- zinc-blende ZnSe, H at an interstitial site neighboring a Li substitutional on Zn, charge 0, C3v symmetry: RPBE at r2SCAN's lattice (remark: the cell may be too small) H–Se bond length at the defect (64-site supercell, single k-point) 1.489 angstrom, Li–H bond length at the defect (64-site supercell, single k-point) 2.523 angstrom